First-principles data

Ni3Cu3Sn2 intermetallic [Pm], [001] axis strained by +1.5%, remaining dimensions unchanged | MACE-MPA-0 (machine-learned potential) | total energy per atom referenced to zero strain 1.690 meV atom⁻¹ | uniaxial stress σ (positive in tension) 2.571 GPa
wurtzite GaP [P63mc] | RPBE | single-crystal elastic constant C33 159.7 GPa | single-crystal elastic constant C44 39.06 GPa | ν (Hill average) 0.228 | empirical-model Hv 7.183 GPa | longitudinal wave speed cL in a polycrystal 5.927 km s⁻¹ | shear sound speed (polycrystalline) 3.521 km s⁻¹ [observed: GaP (F-43m): Poisson's ratio 0.31 (single crystal), longitudinal speed of sound 6.32 km/s (298 K), transverse speed of sound 3.75 km/s; GaP (zincblende, F-43m): Knoop hardness 964 kgf/mm²]